DFT results

According to PBEsol, trigonal GaB2N3 (space group P3m1) (remark: without LO-TO splitting) has a highest-frequency Γ mode without LO–TO splitting of 1178 1/cm.